Q: What does r2SCAN meta-GGA give for Ru replacing Al at the θ-CuAl2(001)/WC-type TaN(0001) coincidence interface (Al-terminated CuAl2, Ta-terminated TaN) (substituting on the most compressed Al site, one solute atom per 1.08 nm², matched at 3:15 surface cells, rotated by 15°, TaN strained by 0.1% and -3.7%) (remark: not checked against measurements; an idealized interface, with no sites tried inside the TaN)?
A: The segregation energy from a substitutional site in bulk CuAl2 (negative if bound) is -1.12 eV.

Q: What does r²SCAN+rVV10 give for wurtzite-type ZnO with cadmium substituted on 25% of the cation sites ((0001) film at +2% biaxial strain, one quasi-random Zn36Cd12O48 cell, uniform polarization reversal through the layered hexagonal structure) (remark: not checked against measurements)?
A: The switching barrier is 136.2 meV per formula unit, the energy of the reversed state relative to the start, with the dopants left in place is 0.8 meV per formula unit and the spontaneous polarization (half the charge switched along c) is 69.5 μC/cm².

Task: estimate the r²SCAN+rVV10//rev-vdW-DF2 result for the reaction HCOOH* → HCO* + OH* on Ru(0001) precovered with 2.5 acac per nm² (1.59 nm² cell, acac: acetylacetonate) (remark: not checked against measurements; an adsorbed state may be short-lived).
Answer: reaction energy (each species adsorbed separately) -0.95 eV

Task: estimate the DFT (PBEsol) result for Pd3Ta4Te16 in C2/m (r2SCAN structure, axes b < c < a) (remark: without dispersion, so weakly bound layers or chains may lie too far apart).
Answer: mean Fermi velocity 3.27 ×10⁵ m/s

Task: estimate the r2SCAN meta-GGA result for Cl bound to the Ti vacancy in Ti2N in P42/mnm (remark: not checked against measurements; the lowest interstitial has a host atom off its site, which may take a high barrier to reach; in the undisturbed crystal it would dissolve less, bind to vacancies more strongly and perhaps move faster).
Answer: log10 of the vacancies per host atom needed to trap half of the Cl (100 °C) -34.4, log10 of the vacancies per host atom needed to trap half of the Cl (400 °C) -19.2 and log10 of the vacancies per host atom needed to trap half of the Cl (800 °C) -12.1

Q: What does rev-vdW-DF2 give for the reaction WOF4* → WOF3* + F* on Si-terminated tetragonal WSi2(112) precovered with 4.8 CH3 per nm² (1.24 nm² cell) (remark: this method missed its lab check on clean surfaces' barriers; the layer rearranges into a higher form than its reference, and a lower one may exist)?
A: The activation barrier from the adsorbed reactant is 1.26 eV and the energy of the transition state relative to the gas-phase reactant is 0.90 eV.

Q: What does harmonic transition-state theory on r²SCAN+rVV10//rev-vdW-DF2 give for the reaction Al(N(CH3)2)2I* → Al(N(CH3)2)I* + N(CH3)2* on Al/Cu-terminated θ-CuAl2(101) (remark: the same calculation in rev-vdW-DF2 missed its lab check on barriers)?
A: The log10 of the forward rate constant in s⁻¹ (200 °C) is 7.5, the log10 of the forward rate constant in s⁻¹ (300 °C) is 8.7, the log10 of the forward rate constant in s⁻¹ (400 °C) is 9.5, the log10 of the backward rate constant in s⁻¹ (300 °C, per site at unit coverages) is 7.9 and the log10 of the reaction probability per collision from the gas (300 °C) is 0.0.

Task: estimate the r2SCAN meta-GGA result for an O atom (bonded to 2 In and 3 Zn; to 1 In and 3 Zn without the defect; 3.10 Å from the defect) at interstitial H (charge -1; as a hydroxyl; nearest metals Zn at 2.2 Å, Zn at 2.4 Å, Zn at 2.5 Å, Zn at 2.5 Å and Zn at 2.6 Å) in indium zinc oxide (amorphous, 1 In per 3 Zn) (remark: such values missed their lab check; a learned potential made the glass; it may ionize in a larger cell; metals trap two of the electrons, and in HSE06 such forms are almost never as stable as charge +1).
Answer: quadrupole coupling C_Q of ¹⁷O -2.49 MHz and field-gradient asymmetry η 0.56

Task: estimate the binary-encounter-Bethe (BEB) theory on Hartree-Fock orbitals with an ωB97M-V threshold result for gaseous Fe(CO)3(PF3) (name: tricarbonyl(trifluorophosphine)iron) (remark: not checked against measurements; its ionization threshold is unsure; a ground state's spin is unsure).
Answer: total electron-impact ionization cross section at 10 eV 0.394 Å², total electron-impact ionization cross section at 12 eV 0.832 Å², total electron-impact ionization cross section at 15 eV 1.43 Å², total electron-impact ionization cross section at 20 eV 2.88 Å², total electron-impact ionization cross section at 30 eV 7.31 Å² and total electron-impact ionization cross section at 50 eV 12.3 Å²

Task: estimate the r²SCAN ΔSCF on r²SCAN+rVV10 geometries result for a C atom (bonded to H and 3 F) of intact adsorbed CHF3 on bare monoclinic HfO2(001) (coverage 0.95 per nm²) (remark: its lab check passed, but had no case like this; the surface is metastable, as it has a lower form; a bond of the surface opens; less sure, as electrons probably drifted into a level that the hole pulls down).
Answer: core-level C 1s binding energy (from the vacuum level of the adsorbate-free surface, calibrated to one measured line) 299.13 eV

Q: What does PBEsol ΔSCF on r²SCAN+rVV10 geometries give for a C atom (in C2H6Si; bonded to 3 H and Si; one of 2 alike) of the adsorbed product of the step SiMe3* → SiMe2* + Me* (earlier: SiMe3(NMe2) dissociates at its bond to NMe2) on clean Rh(111) (coverage 1.01 per nm²) (remark: not checked against measurements; the product may have lower forms)?
A: The core-level C 1s binding-energy shift (relative to C bonded to 3 H and Si in gaseous SiMe3(NMe2), after adding the adsorbate-free surface's work function) is -0.84 eV.

Q: What does HSE06 on r²SCAN geometries give for an In atom (bonded to 5 O; 3.47 Å from the defect) at an O vacancy (charge +2; the missing O was bonded to 1 In, 1 Ga and 1 Zn; nearest metals In at 2.3 Å, Zn at 2.7 Å, Zn at 2.7 Å, Ga at 3.2 Å and Ga at 3.4 Å) in a-InGaZnO (In:Ga:Zn = 4:2:3) (remark: such values missed their lab check, which had only other elements; a learned potential made the glass; includes a lasting rearrangement of the glass; the sign means little, as η is near 1)?
A: The quadrupole coupling C_Q of ¹¹⁵In is 204 MHz.

Q: What does HSE06 ΔSCF on r²SCAN+rVV10 geometries give for a C atom (in C3H9Si; bonded to 3 H and Si; one of 3 alike) of reacted SiHMe3 (split into C3H9Si (on O) and H (on Zn)) on (0001) face of wurtzite-structure ZnO after hydroxylation, carrying 5.6 OH bridges per nm² (coverage 0.92 per nm²) (remark: not checked against measurements; the slab has an unscreened polarization field; other products may be lower)?
A: The core-level C 1s binding-energy shift (relative to C bonded to 3 H and Si in gaseous SiHMe3) is -2.72 eV.

Task: estimate the r²SCAN ΔSCF on r²SCAN+rVV10 geometries result for a C atom (in CH3; bonded to 3 H, and to 3 Cu of the surface) of the adsorbed product of the step AlMe2(OiPr) → AlMe(OiPr)* + Me* on clean Cu(111) (coverage 1.14 per nm²) (remark: not checked against measurements; the product may have lower forms).
Answer: core-level C 1s binding-energy shift (relative to C bonded to 3 H and Al in gaseous AlMe2(OiPr), after adding the adsorbate-free surface's work function) -1.05 eV, initial-state part of the C 1s shift (relative to C bonded to 3 H and Al in gaseous AlMe2(OiPr), after adding the adsorbate-free surface's work function) 2.19 eV and final-state (screening) part of the C 1s shift (relative to C bonded to 3 H and Al in gaseous AlMe2(OiPr), after adding the adsorbate-free surface's work function) -3.24 eV

Task: estimate the harmonic transition-state theory on r²SCAN+rVV10//rev-vdW-DF2 result for acac release from surface-bound AlH2(acac) on Al-terminated Ni2Al3(10-11), with both fragments remaining adsorbed (acac: acetylacetonate) (remark: the same calculation in rev-vdW-DF2 missed its lab check on barriers; a bond is so stretched that an adsorbate may be little more than its pieces; the saddle has no imaginary mode on a rigid slab; the barrier may be far too high, as the path may not begin at the reactant's lowest pose).
Answer: log10 of the forward rate constant in s⁻¹ (200 °C) 3.1, log10 of the forward rate constant in s⁻¹ (300 °C) 4.9 and log10 of the forward rate constant in s⁻¹ (400 °C) 6.1

Q: What does HSE06 on r²SCAN geometries give for Bi on As's site at the Ga core of the 30° Shockley partial in GaAs in F-43m (Burgers vector 1/6⟨112⟩, line along ⟨110⟩, glide plane (111), core structure: glide set, with its core atoms paired along the line, one defect per 16.0 Å of line) (remark: the same calculation in r2SCAN missed its lab check in Si)?
A: The binding energy to the dislocation (positive if they attract, charge 0) is 0.35 eV.